DFT results

Ni4Mg3In5 (No. 215) (at the lattice parameters of Pt4Mg3In5) was studied in PBEsol, where its density of states within about 0.4 eV of the Fermi level equals 0.583 states/eV per atom.

Within PBEsol, Cd2BeSSe2 (No. 156) (remark: doubtful) is found to have a static dielectric constant of 10.2.

When unstrained Al2TiO5 (Cmcm) is measured, the refractive index is 2.06 (at 589 nm, greatest principal value). Within r2SCAN, tialite (aluminium titanate) (under uniaxial strain of -1% in the [001] direction) is found to have a lowest optical phonon at the zone centre (negative if imaginary) of 175.8 cm⁻¹, a mean electronic relative permittivity of 3.849 and a long-wavelength refractive index (mean over directions) of 1.962.

Within HISS, Li3Tl (Fm-3m) (+0.5% biaxial strain in the (111) plane) is found to have a calculated band gap of 0.00 eV.

Within PET-OMAD-S+D3(BJ) (machine-learned potential), Cd4SSeTe2 (No. 111) (under +2.25% shear between [001] and [100]) (remark: without LO-TO splitting) is found to have a highest zone-center phonon frequency of 260 cm⁻¹.

MnFe2Ni (No. 166) was studied in r2SCAN, where its lattice constant a equals 2.606 Å, its lattice constant c equals 24.94 Å, its density equals 7.654 g/cm³ and its mean distance to the nearest neighbour equals 2.530 Å.

Sc4Ru3In (No. 123) was studied in PBEsol+DMFT, where its largest lasting moment of a d shell in the paramagnet equals 0.081 μB, its largest instantaneous moment of a d shell equals 1.456 μB and its mass enhancement of the quasiparticles equals 1.062.

Within r2SCAN, Ta3Ru4Cu (No. 47) (under uniaxial strain of +3% in the [001] direction) (remark: without LO-TO splitting) is found to have a highest zone-center phonon frequency of 229 cm⁻¹.

ScPt3Al2 (P4/mmm) was studied in rSCAN (remark: doubtful: it includes the strain energy of another functional's geometry), where its formation energy equals -1.11 eV per atom.

Within PBEsol, MgYZn4 (No. 71) is found to have a density of states within about 0.2 eV of the Fermi level of 0.442 states/eV per atom, a shear modulus (Hill average) of 36.35 GPa, a Young's modulus (Hill average) of 92.79 GPa, a Poisson's ratio (Hill average) of 0.276, a longitudinal speed of sound in a polycrystal of 4.528 km/s and a transverse speed of sound in a polycrystal of 2.518 km/s.

Ge7S5Se2 (R-3m) was studied in r2SCAN, where its formation energy equals -0.15 eV per atom.

Ta2ZrN3 (No. 46) was studied in HSE12s, where its calculated band gap equals 0.00 eV.

Within PBEsol, RbNa2P (Fm-3m) is found to have a mean electron effective mass of 0.11 electron masses.

Within PBEsol+D3(BJ), Li3AuSe2 (R-3c) is found to have a formation energy of -0.89 eV per atom.

SnPbTi2O6 (P4mm) was studied in DD-RSH-CAM+SOC, where its calculated band gap equals 2.93 eV.

Within r2SCAN, CdSnZn2Te4 (No. 82) is found to have a hole mass (harmonic mean over directions) of 0.491 m_e.

Within PET-OMat-S (machine-learned potential), CdPd5As (P4/mmm) is found to have a volume of 16.6 Å³ per atom.

GeSnS2Se2 (Pm) was studied in BEEF-vdW, where its calculated smallest direct gap equals 0.494 eV.

Within PET-MAD-S 1.6 (machine-learned potential), HfTi2Zn (No. 123) (remark: doubtful: it relaxed to a cell whose proportions differ from the given one's by over 8%) is found to have a shear modulus (Hill average) of 39.34 GPa, a Young's modulus (Hill average) of 104.2 GPa, a Poisson's ratio (Hill average) of 0.324, a longitudinal speed of sound in a polycrystal of 4.363 km/s, a transverse speed of sound in a polycrystal of 2.227 km/s and an elastic Debye temperature of 284.7 K.

VInF3 (Pm-3m) (-3% biaxial strain in the (111) plane, other dimensions held) was studied in HSE06, where its calculated band gap equals 2.20 eV.

CaAu2In (P4/mmm) was studied in r2SCAN, where its lattice constant a equals 4.751 Å, its lattice constant c equals 3.821 Å, its density equals 10.57 g/cm³ and its mean distance to the nearest neighbour equals 3.048 Å.

Within LDA, SrMgGa3 (No. 119) is found to have a volume of 20.9 Å³ per atom.

Within PET-OMat-S (machine-learned potential), TiNbMoZn (No. 99) (remark: without LO-TO splitting) is found to have a highest zone-center phonon frequency of 258 cm⁻¹.

NbWV2Ge2 (P4mm) was studied in LDA, where its density of states within about 0.2 eV of the Fermi level equals 0.713 states/eV per atom.